| crystal | case | method | remark | initial-state ΔBE(O 1s) vs. the O mean in the defect-free film [eV] | initial-state oxygen 1s core-electron binding energy minus that of the same atom without the defect [eV] |
|---|---|---|---|---|---|
| InGaZnO<sub>4</sub> (amorphous, quench rate = 270 K/ps) | O atom (bonded to 4 In; to 3 In without the defect; 2.60 Å from the defect) at interstitial H (charge -1; as H on metal; nearest metals In at 1.8 Å, In at 1.9 Å, In at 2.6 Å, Zn at 3.2 Å and In at 3.6 Å) | r²SCAN | not checked against measurements; a learned potential made the glass; usually not the lowest form at this charge; without the cell's charged background, about 0.2 eV higher per unit of positive charge; with the core hole its sign may differ | 0.06 | 0.09 |
| amorphous 5:1:6 indium-gallium-zinc oxide | O atom (bonded to 4 Zn; 2.98 Å from the defect) at interstitial H (charge -1; as a hydroxyl; nearest metals Zn at 2.3 Å, Zn at 2.4 Å, Zn at 2.8 Å, Zn at 2.8 Å and In at 2.8 Å) | r²SCAN | not checked against measurements; a learned potential made the glass; it may ionize in a larger cell; metals trap two of the electrons, and in HSE06 such forms are almost never as stable as charge +1; includes a lasting rearrangement of the glass; without the cell's charged background, about 0.2 eV higher per unit of positive charge; with the core hole its sign may differ | 0.40 | -0.15 |
| Ga<sub>2</sub>O<sub>3</sub> in the amorphous phase | O atom (bonded to 3 Ga; 2.54 Å from the defect) at an O vacancy holding one H (charge -1; as H on metal; the missing O was bonded to 3 Ga; nearest metals Ga at 1.3 Å, Ga at 1.8 Å, Ga at 2.5 Å, Ga at 3.0 Å and Ga at 3.1 Å) | r²SCAN | not checked against measurements; a learned potential made the glass; metals trap two of the electrons, and in HSE06 such forms are almost never as stable as charge +1; without the cell's charged background, about 0.2 eV higher per unit of positive charge; with the core hole its sign may differ | 0.18 | -0.02 |
| amorphous 2:1:2 indium-gallium-zinc oxide | O atom (bonded to 3 In and 1 Ga; 2.63 Å from the defect) at an O vacancy holding two H (charge +2; as one H on metal and a hydroxyl; the missing O was bonded to 2 In and 2 Zn; nearest metals In at 2.2 Å, In at 2.6 Å, Zn at 2.7 Å, Zn at 3.0 Å and In at 3.8 Å) | r²SCAN | not checked against measurements; a learned potential made the glass; the structure isn't a minimum in HSE06; without the cell's charged background, about 0.2 eV higher per unit of positive charge; with the core hole its sign may differ | 0.08 | 0.01 |
| amorphous In-Zn-O with In:Zn = 1:1 | O atom (bonded to 3 In and 1 Zn; 3.10 Å from the defect) at interstitial H (charge +1; as a hydroxyl; nearest metals Zn at 2.2 Å, Zn at 2.4 Å, Zn at 2.5 Å, In at 2.6 Å and In at 2.7 Å) | r²SCAN | not checked against measurements; a learned potential made the glass; includes a lasting rearrangement of the glass; without the cell's charged background, about 0.2 eV higher per unit of positive charge; with the core hole its sign may differ | -0.02 | 0.11 |
| amorphous 1:1:2 indium-gallium-zinc oxide | O atom (bonded to 1 In and 3 Zn; 3.52 Å from the defect) at interstitial H (charge +1; as a hydroxyl; nearest metals Ga at 2.3 Å, Zn at 2.4 Å, Zn at 2.5 Å, Zn at 2.6 Å and In at 3.1 Å) | r²SCAN | not checked against measurements; a learned potential made the glass; without the cell's charged background, about 0.2 eV higher per unit of positive charge; with the core hole its sign may differ | -0.11 | 0.17 |
| amorphous 1:2:1 indium-gallium-zinc oxide | O atom (bonded to 2 Ga and 1 Zn; 3.06 Å from the defect) at an O vacancy (charge +2; the missing O was bonded to 2 In and 1 Ga; nearest metals In at 2.4 Å, Ga at 2.6 Å, Ga at 2.8 Å, In at 3.0 Å and Ga at 3.2 Å) | r²SCAN | not checked against measurements; a learned potential made the glass; without the cell's charged background, about 0.2 eV higher per unit of positive charge; with the core hole its sign may differ | 0.51 | 0.20 |
| amorphous In-Ga-Zn oxide (In:Ga:Zn = 3:1:1) | O atom (bonded to 3 In and 1 Ga; 3.40 Å from the defect) at an O vacancy holding one H (charge +1; as H on metal; the missing O was bonded to 2 In and 2 Zn; nearest metals Zn at 2.0 Å, In at 2.1 Å, In at 2.4 Å, Zn at 2.6 Å and Zn at 3.1 Å) | r²SCAN | not checked against measurements; a learned potential made the glass; without the cell's charged background, about 0.2 eV higher per unit of positive charge; with the core hole its sign may differ | -0.06 | 0.07 |
| amorphous In-Ga-O with In:Ga = 3:1 | O atom (bonded to 2 In and 2 Ga; 2.79 Å from the defect) at an O vacancy holding one H (charge -1; as H on metal; the missing O was bonded to 3 In and 1 Ga; nearest metals Ga at 1.3 Å, In at 1.7 Å, In at 2.6 Å, In at 2.6 Å and In at 3.7 Å) | r²SCAN | not checked against measurements; a learned potential made the glass; metals trap two of the electrons, and in HSE06 such forms are almost never as stable as charge +1; without the cell's charged background, about 0.2 eV higher per unit of positive charge; with the core hole its sign may differ | 0.54 | -0.19 |
| amorphous 10:1:1 indium-gallium-zinc oxide | O atom (bonded to 3 In; 2.99 Å from the defect) at interstitial H (charge -1; as a hydroxyl; nearest metals In at 2.6 Å, In at 2.6 Å, In at 2.8 Å, In at 2.9 Å and In at 3.0 Å) | r²SCAN | not checked against measurements; a learned potential made the glass; it may ionize in a larger cell; metals trap two of the electrons, and in HSE06 such forms are almost never as stable as charge +1; includes a lasting rearrangement of the glass; without the cell's charged background, about 0.2 eV higher per unit of positive charge; with the core hole its sign may differ | -0.54 | -0.31 |
| amorphous In-Ga-Zn oxide (In:Ga:Zn = 1:3:6) | O atom (bonded to 1 Ga and 3 Zn; 3.76 Å from the defect) at interstitial H (charge +1; as a hydroxyl; nearest metals Ga at 2.4 Å, In at 2.6 Å, In at 2.6 Å, Zn at 2.7 Å and Zn at 2.9 Å) | r²SCAN | not checked against measurements; a learned potential made the glass; without the cell's charged background, about 0.2 eV higher per unit of positive charge; with the core hole its sign may differ | 0.26 | 0.06 |
| amorphous 2:1:1 indium-gallium-zinc oxide | O atom (bonded to 2 In and 1 Zn; 3.75 Å from the defect) at an O vacancy (charge 0; the missing O was bonded to 2 In and 2 Zn; nearest metals Zn at 1.6 Å, Zn at 1.9 Å, In at 2.1 Å, In at 2.5 Å and Ga at 3.4 Å) | r²SCAN | not checked against measurements; a learned potential made the glass; with the core hole its sign may differ | -0.45 | 0.03 |
| amorphous In-Ga-Zn oxide (In:Ga:Zn = 4:1:1) | O atom (bonded to 4 In; to 3 In without the defect; 2.97 Å from the defect) at interstitial H (charge -1; as H on metal; nearest metals Zn at 1.8 Å, In at 1.8 Å, In at 2.8 Å, Ga at 2.9 Å and In at 3.0 Å) | r²SCAN | not checked against measurements; a learned potential made the glass; usually not the lowest form at this charge; without the cell's charged background, about 0.2 eV higher per unit of positive charge; with the core hole its sign may differ | -0.26 | -0.11 |
| amorphous In2O3 | O atom (bonded to 3 In; 3.18 Å from the defect) at interstitial H (charge -1; as H on metal; nearest metals In at 1.7 Å, In at 2.0 Å, In at 3.0 Å, In at 3.1 Å and In at 3.1 Å) | r²SCAN | not checked against measurements; a learned potential made the glass; usually not the lowest form at this charge; includes a lasting rearrangement of the glass; without the cell's charged background, about 0.2 eV higher per unit of positive charge; with the core hole its sign may differ | -0.80 | -0.13 |